formula & symmetry & case & theory & energy of substitution [eV] \\
\hline
Mg$_{3}$MnN$_{3}$ & Cmcm, orthorhombic & substitutional O impurity at the N site (6-fold site), 1/12 substitution & r²SCAN+rVV10 & -2.50 \\